Simulation summary

At the HSE06 level, Ti₃Al₄C₆ (titanium aluminum carbide) (#166) shows a calculated band gap E_g of 0.00 eV.
According to HSE06, Bi₂O₁₃P₄ (#15) has a calculated band gap E_g of 6.33 eV.
According to r2SCAN, TbCo2Si2 (I4/mmm) (remark: 4f levels left out) has a calculated band gap E_g of 0.00 eV.
According to r2SCAN, intermetallic Rh₂IrGa₄ (#65) has a calculated band gap E_g of 0.00 eV.
According to r2SCAN, Rb₃NaF₄ (rubidium sodium fluoride) (#139) has a calculated band gap E_g of 6.18 eV.
At the HSE06 level, KLi₃Cu₄F₁₂ (potassium lithium copper fluoride) (#12) shows a calculated band gap E_g of 4.47 eV.
At the r2SCAN level, intermetallic LaCoSn₂ (#62) shows a calculated band gap E_g of 0.00 eV.
At the GW (G0W0@r2SCAN) level, MgCdZn₂S₄ (magnesium cadmium zinc sulfide) (#121) shows a calculated band gap E_g of 3.67 eV.
At the r2SCAN level, Ac₂AgIrO₈ (actinium silver iridium oxide) (#2) shows a calculated band gap E_g of 0.00 eV.
At the r2SCAN level, intermetallic Ca₂In₃Ga (#25) shows a calculated band gap E_g of 0.00 eV.
According to HSE06, KPb₂MnBr₈ (potassium lead manganese bromide) (#10) has a calculated band gap E_g of 0.00 eV.
According to GW (G0W0@r2SCAN), As2O5 (P41212) has a calculated band gap E_g of 4.63 eV.